Compound & Case & Functional & Result \\
\hline
RuF₅ adsorbed on CH₃-precovered Ru(0001) with 5.9 CH₃ per nm² & 1.02 nm² cell & rev-vdW-DF2 & minimum Ru-Ru bond length between adsorbate and surface 2.56 Å; closest F(ads)–Ru(surf) contact 2.13 Å; longest Ru-F bond length in the adsorbate 2.07 Å \\
Ru(C₆H₆) on the Al/Ru-terminated (110) surface of RuAl & - & rev-vdW-DF2 & minimum Ru-Ru bond length between adsorbate and surface 2.46 Å; closest Ru(ads)–Al(surf) contact 2.76 Å; longest Ru-C bond length in the adsorbate 2.29 Å; longest intra-adsorbate C-C bond length 1.43 Å \\